First-principles data

With GGA-PBEsol, we obtain for Ga7P3As2Sb2 (space group Cm) a B0 of 69 GPa.